[r2SCAN] rubidium hexafluorophosphate (#36): E_f = -3.02 eV/atom
[r2SCAN] Mg₂Fe(CN)₆ (#162): E_f = -0.23 eV/atom
[r2SCAN] MgAlO(PO4) (C2/m): E_f = -2.92 eV/atom; vs experimental value: MgAlO(PO4) (phase not stated): formation enthalpy = -2405 kJ/mol
[r2SCAN] Ba₂AgReO₆ (#225): E_f = -2.19 eV/atom